Simulation summary

| formula | symmetry | method | Hf–neighbour distance averaged over the 7 closest atoms [Å] |
|---|---|---|---|
| Hf2NiS4 | Cm | hybrid DFT (HSE06) | 2.606 |